Simulation summary

Formula	Method	Energy of the transition state relative to the gas-phase reactant [eV]
reaction Ru(EtCp)2* → Ru(cyclo[C(CH2CH2)CHCHCHCH])(EtCp)* + H* on Ru(10-11)	RPBE//rev-vdW-DF2	1.68